Computed values

formula  space group  method  net magnetic moment [μB/atom]
FeN4  P-1  vdW-DF  0.01
VRuIrGa  F-43m, No. 216  GGA-PBEsol  0.24